DFT results

With revPBE, we obtain for a free-standing 2D crystal of TiWTe3S (remark: doubtful: it includes the strain energy of another functional's geometry) a mixing enthalpy ΔH_mix with respect to W2Te3S and Ti2Te3S in the same 2D structure of 16.29 meV per atom.